Calculated properties

single Pd adatom on clean ZrN(100) by rev-vdW-DF2 (remark: the same calculation in r2SCAN+rVV10 missed its lab check on barriers; the program warned about an electronic state) → lowest hopping diffusion barrier 0.153 eV
wurtzite aluminum nitride, phosphorus-on-aluminum substitution, net magnetization 0 μB (q = 0), 1 μB (q = -1) by HSE06 (remark: one charge is never the lowest (negative U); such barriers missed their lab check, and real ones can be far lower) → classical barrier for electron capture at charge state 0 (configuration-coordinate diagram) 0.23 eV
molybdenum replacing nickel at a Σ9 (221)/[1-10] symmetrical tilt grain boundary in NiAl with the CsCl structure, 4.06 solutes per nm² of boundary by PBEsol + Landauer transport (remark: the same calculation in r2SCAN missed its lab check on pure metals' clean boundaries; a lower structure may exist; may not be converged) → solute-induced increase in specific grain boundary resistance 0.27 fΩ m², area-normalized resistance 1.33 fΩ m², mean electron reflection probability 58.7 %, Landauer conductance per unit cross-sectional area 0.4397 ×10¹⁵ S/m²
4H-SiC [P63mc], C on Si's site next to Ga on Si's site, 4H polytype, charge 0, Cs symmetry, local vibrational mode: the 2nd highest of 3, in a phonon gap by r2SCAN (remark: its lab check passed, but had no case like this) → harmonic isotope shift ν(¹³C) − ν(¹²C) for substitution of the defect C atom -3.5 1/cm
ferroelectric orthorhombic hafnium oxide, silicon-on-hafnium substitution next to a tantalum-on-hafnium substitution, charge -2, spin 1/2, about C1 symmetry, nucleus: O with 1 Ta at 1.99 Å and 2 Hf at 2.05 to 2.15 Å, 1.99 Å from the atom with the most spin by HSE06 (remark: the electron may be partly the host's own) → ¹⁷O isotropic hyperfine coupling constant 3.00 MHz, uniaxial hyperfine constant b of the oxygen-17 nucleus (A∥ = a + 2b) -2.76 MHz, electric quadrupole interaction constant eQV_zz/h of O-17 1.84 MHz, η_EFG 0.74, site spin magnetisation (Voronoi-cell integration) 0.027 electrons
monoclinic zirconia [P2_1/c], aluminum-on-zirconium substitution next to hydrogen in an interstitial position, charge +1, spin 1/2, about C1 symmetry, nucleus: O with 1 Al at 1.96 Å and 3 Zr at 2.14 to 2.34 Å, 2.7 Å from the atom with the most spin by PBEsol on HSE06 geometries (remark: a lower, rearranged state exists) → ¹⁷O isotropic hyperfine coupling constant -2.75 MHz, uniaxial hyperfine constant b of the oxygen-17 nucleus (A∥ = a + 2b) -6.69 MHz, electric quadrupole interaction constant eQV_zz/h of O-17 0.87 MHz, site spin magnetisation (Voronoi-cell integration) 0.041 electrons
amorphous In-Ga oxide (In:Ga = 1:2), O atom (bonded to 3 Ga; 3.67 Å from the defect) at an O vacancy holding one H (charge +1; as H on metal; the missing O was bonded to 1 In and 3 Ga; nearest metals Ga at 1.9 Å, Ga at 1.9 Å, Ga at 2.2 Å, In at 2.3 Å and Ga at 3.4 Å) by LAK on r2SCAN geometries (remark: such values missed their lab check; a learned potential made the glass) → ¹⁷O quadrupole coupling C_Q (eQV_zz/h) 4.19 MHz
α-quartz SiO2 [P3221], P on Si's site next to Sn on Si's site, net spin 0 μB at charge +1 and 1 μB at charge 0 by DD-r2SCAN (remark: such values missed their lab check) → relaxation energy in charge state +1, from the equilibrium geometry of charge state 0 2.37 eV, relaxation energy in charge state 0, from the equilibrium geometry of charge state +1 2.03 eV